Calculated properties

1T-CrSe2 | rVV10 | magnetic moment per atom: 0.74 μB/atom
tetragonal CdMg6S8Zn [P4/mmm] | PBEsol | ΔEf: -1.25 eV atom⁻¹